Simulation summary

Task: estimate the a collision-limit estimate on ωB97M-V//PBE0-D3(BJ) with Lindemann falloff result for the gas-phase reaction MeCpH → MeCp + H (MeCpH: 1-methylcyclopentadiene) (remark: not checked against measurements).
Answer: decadic logarithm of the maximum rate coefficient in s⁻¹ at 300 °C in 100 Pa of N₂ -13.4

Q: What does a collision-limit estimate on r²SCAN-D4//PBE0-D3(BJ) with Lindemann falloff give for the gas-phase reaction NiCp(NO) → NiCp + NO (remark: not checked against measurements; the program warned about an electronic state)?
A: The decadic logarithm of the maximum rate coefficient in s⁻¹ at 300 °C in 100 Pa of N₂ is -14.9.

Q: What does a collision-limit estimate on PBE0-D3(BJ) with Lindemann falloff give for the gas-phase reaction CH3CHNCH3 → CH3CHN + CH3 (remark: not checked against measurements)?
A: The decadic logarithm of the maximum rate coefficient in s⁻¹ at 300 °C in 100 Pa of N₂ is -9.2.

Task: estimate the a collision-limit estimate on r²SCAN-D4//PBE0-D3(BJ) with Lindemann falloff result for the gas-phase reaction cyclo[C(C(CH2)(CH3))CHCHC(CH3)CHCH] → cyclo[C(C(CH2)2)CHCHC(CH3)CHCH] + H (remark: not checked against measurements).
Answer: decadic logarithm of the maximum rate coefficient in s⁻¹ at 300 °C in 100 Pa of N₂ -14.8

Q: What does a collision-limit estimate on PBE0-D3(BJ) with Lindemann falloff give for the gas-phase reaction Al(CH3CH(CH2)CH3)2(acac) → Al(CH3CH(CH2)CH3)2 + acac (acac: acetylacetonate) (remark: not checked against measurements)?
A: The decadic logarithm of the maximum rate coefficient in s⁻¹ at 300 °C in 100 Pa of N₂ is -28.6.

Task: estimate the a collision-limit estimate on ωB97M(2)//PBE0-D3(BJ) with Lindemann falloff result for the gas-phase reaction ScCp2Cl → ScCpCl + Cp (remark: not checked against measurements).
Answer: decadic logarithm of the maximum rate coefficient in s⁻¹ at 300 °C in 100 Pa of N₂ -18.1

Q: What does a collision-limit estimate on PBE0-D3(BJ) with Lindemann falloff give for the gas-phase reaction CH3C(O)CHO → OCHCO + CH3 (remark: not checked against measurements)?
A: The decadic logarithm of the maximum rate coefficient in s⁻¹ at 300 °C in 100 Pa of N₂ is -11.4.

Task: estimate the a collision-limit estimate on ωB97M-V//PBE0-D3(BJ) with Lindemann falloff result for the gas-phase reaction Al(C2H5)2(dmap) → Al(C2H5)(dmap) + C2H5 (dmap: 1-dimethylamino-2-propoxide) (remark: not checked against measurements).
Answer: decadic logarithm of the maximum rate coefficient in s⁻¹ at 300 °C in 100 Pa of N₂ -11.8

Q: What does a collision-limit estimate on PBE0-D3(BJ) with Lindemann falloff give for the gas-phase reaction SiI3OCH(CH2N(CH3)2)(CH3) → SiI3OCH(CH2NCH3)(CH3) + CH3 (remark: not checked against measurements; a species has a lower, rearranged form)?
A: The decadic logarithm of the maximum rate coefficient in s⁻¹ at 300 °C in 100 Pa of N₂ is -7.1.

Q: What does a collision-limit estimate on PBE0-D3(BJ) with Lindemann falloff give for the gas-phase reaction MoO2F → MoOF + O (remark: not checked against measurements)?
A: The decadic logarithm of the maximum rate coefficient in s⁻¹ at 300 °C in 100 Pa of N₂ is -39.6.

Task: estimate the a collision-limit estimate on CCSD(T)//PBE0-D3(BJ) with Lindemann falloff result for the gas-phase reaction CH3CHCHC(CH3)O → CH3C(O)CHCHCH2 + H (remark: not checked against measurements).
Answer: decadic logarithm of the maximum rate coefficient in s⁻¹ at 300 °C in 100 Pa of N₂ -15.8

Q: What does transition-state theory on r²SCAN-D4//PBE0-D3(BJ) with Lindemann falloff give for the gas-phase reaction Sc(N(CH3)2)3 → Sc(CH3NCH2)(N(CH3)2) + HN(CH3)2 (remark: the same calculation in ωB97M-V missed its lab check on main-group rates; the saddle lies below the separated products)?
A: The decadic logarithm of the maximum rate coefficient in s⁻¹ at 300 °C in 100 Pa of N₂ is -3.0.

Task: estimate the a collision-limit estimate on CCSD(T)//PBE0-D3(BJ) with Lindemann falloff result for the gas-phase reaction CHCCHCCHCHO → CHCCCCHCHO + H (remark: not checked against measurements).
Answer: decadic logarithm of the maximum rate coefficient in s⁻¹ at 300 °C in 100 Pa of N₂ -14.5

Q: What does a collision-limit estimate on PBE0-D3(BJ) with Lindemann falloff give for the gas-phase reaction CH3CH2CH2N(CH3)CH3 → CH3CH2CH2 + N(CH3)2 (remark: not checked against measurements)?
A: The decadic logarithm of the maximum rate coefficient in s⁻¹ at 300 °C in 100 Pa of N₂ is -7.6.

Task: estimate the a collision-limit estimate on ωB97M(2)//PBE0-D3(BJ) with Lindemann falloff result for the gas-phase reaction BH2Br → BH2 + Br (remark: not checked against measurements).
Answer: decadic logarithm of the maximum rate coefficient in s⁻¹ at 300 °C in 100 Pa of N₂ -28.6

Q: What does a collision-limit estimate on ωB97M(2)//PBE0-D3(BJ) with Lindemann falloff give for the gas-phase reaction CH3NCHC(CH2)OH → CH2NCHC(CH2)OH + H (remark: not checked against measurements)?
A: The decadic logarithm of the maximum rate coefficient in s⁻¹ at 300 °C in 100 Pa of N₂ is -15.9.

Q: What does a collision-limit estimate on CCSD(T)//PBE0-D3(BJ) with Lindemann falloff give for the gas-phase reaction CH3CH2CCH → CH2CCH + CH3 (remark: not checked against measurements)?
A: The decadic logarithm of the maximum rate coefficient in s⁻¹ at 300 °C in 100 Pa of N₂ is -11.4.

Q: What does transition-state theory on ωB97M-V with Lindemann falloff give for the gas-phase reaction Sc(acac)3 → Sc(CH3C(O)CHC(CH2)O)(acac) + Hacac (Hacac: acetylacetone (enol), acac: acetylacetonate) (remark: this method missed its lab check on main-group rates; the saddle lies below the separated products)?
A: The decadic logarithm of the maximum rate coefficient in s⁻¹ at 300 °C in 100 Pa of N₂ is -7.0.

Task: estimate the a collision-limit estimate on CCSD(T)//PBE0-D3(BJ) with Lindemann falloff result for the gas-phase reaction Al(N(CH3)2)2(dmap) → Al(N(CH3)2)2 + dmap (dmap: 1-dimethylamino-2-propoxide) (remark: not checked against measurements).
Answer: decadic logarithm of the maximum rate coefficient in s⁻¹ at 300 °C in 100 Pa of N₂ -31.3

Q: What does a collision-limit estimate on ωB97M-V//PBE0-D3(BJ) with Lindemann falloff give for the gas-phase reaction Rh(acac)(cod) → Rh(acac) + cod (acac: acetylacetonate, cod: 1,5-cyclooctadiene) (remark: not checked against measurements; unsure, as CCSD(T) disagrees; spin-contaminated; a ground state's spin is unsure)?
A: The decadic logarithm of the maximum rate coefficient in s⁻¹ at 300 °C in 100 Pa of N₂ is -10.9.

Task: estimate the a collision-limit estimate on r²SCAN-D4//PBE0-D3(BJ) with Lindemann falloff result for the gas-phase reaction NbOCl3 → NbCl3 + O (remark: not checked against measurements).
Answer: decadic logarithm of the maximum rate coefficient in s⁻¹ at 300 °C in 100 Pa of N₂ -50.0

Task: estimate the a collision-limit estimate on ωB97M(2)//PBE0-D3(BJ) with Lindemann falloff result for the gas-phase reaction SiHF3 → SiF3 + H (remark: not checked against measurements).
Answer: decadic logarithm of the maximum rate coefficient in s⁻¹ at 300 °C in 100 Pa of N₂ -22.8

Task: estimate the a collision-limit estimate on PBE0-D3(BJ) with Lindemann falloff result for the gas-phase reaction Ti(CH3CH(CH3)O)4 → Ti(CH3CH(CH3)O)3 + CH3CH(CH3)O (remark: not checked against measurements).
Answer: decadic logarithm of the maximum rate coefficient in s⁻¹ at 300 °C in 100 Pa of N₂ -13.1

Task: estimate the a collision-limit estimate on CCSD(T)//PBE0-D3(BJ) with Lindemann falloff result for the gas-phase reaction SiCl3OCH3 → SiCl3OCH2 + H (remark: not checked against measurements).
Answer: decadic logarithm of the maximum rate coefficient in s⁻¹ at 300 °C in 100 Pa of N₂ -20.3

Q: What does a collision-limit estimate on ωB97M-V//PBE0-D3(BJ) with Lindemann falloff give for the gas-phase reaction ZnBr2 → ZnBr + Br (remark: not checked against measurements)?
A: The decadic logarithm of the maximum rate coefficient in s⁻¹ at 300 °C in 100 Pa of N₂ is -21.9.

Q: What does a collision-limit estimate on PBE0-D3(BJ) with Lindemann falloff give for the gas-phase reaction Ru(cymene)(chd) → Ru(chd) + cymene (chd: 1,3-cyclohexadiene, cymene: p-cymene) (remark: not checked against measurements)?
A: The decadic logarithm of the maximum rate coefficient in s⁻¹ at 300 °C in 100 Pa of N₂ is -7.5.

Task: estimate the a collision-limit estimate on ωB97M(2)//PBE0-D3(BJ) with Lindemann falloff result for the gas-phase reaction OCHNCO → HCO + NCO (remark: not checked against measurements).
Answer: decadic logarithm of the maximum rate coefficient in s⁻¹ at 300 °C in 100 Pa of N₂ -19.5

Task: estimate the a collision-limit estimate on r²SCAN-D4//PBE0-D3(BJ) with Lindemann falloff result for the gas-phase reaction Al(CH3CH(CH3)O)(N(CH3)2)2 → Al(CH3CH(CH3)O)(N(CH3)2) + N(CH3)2 (remark: not checked against measurements).
Answer: decadic logarithm of the maximum rate coefficient in s⁻¹ at 300 °C in 100 Pa of N₂ -11.6

Task: estimate the a collision-limit estimate on ωB97M-V//PBE0-D3(BJ) with Lindemann falloff result for the gas-phase reaction Al(N(CH3)2)2(MeCp) → Al(N(CH3)2)(MeCp) + N(CH3)2 (remark: not checked against measurements).
Answer: decadic logarithm of the maximum rate coefficient in s⁻¹ at 300 °C in 100 Pa of N₂ -12.9

Task: estimate the a collision-limit estimate on ωB97M(2)//PBE0-D3(BJ) with Lindemann falloff result for the gas-phase reaction Al(CH3CH(CH3)O)(C2H5)2 → Al(CH3CH(CH3)O)(C2H5) + C2H5 (remark: not checked against measurements).
Answer: decadic logarithm of the maximum rate coefficient in s⁻¹ at 300 °C in 100 Pa of N₂ -9.3

Q: What does a collision-limit estimate on ωB97M-V//PBE0-D3(BJ) with Lindemann falloff give for the gas-phase reaction Cu(dmap)2 → Cu(CH3N(CH3)CH2CHO)(dmap) + CH3 (dmap: 1-dimethylamino-2-propoxide) (remark: not checked against measurements; a species has a lower, rearranged form)?
A: The decadic logarithm of the maximum rate coefficient in s⁻¹ at 300 °C in 100 Pa of N₂ is -5.3.

Q: What does a collision-limit estimate on ωB97M-V//PBE0-D3(BJ) with Lindemann falloff give for the gas-phase reaction Si2H6 → SiH3SiH2 + H (remark: not checked against measurements)?
A: The decadic logarithm of the maximum rate coefficient in s⁻¹ at 300 °C in 100 Pa of N₂ is -16.5.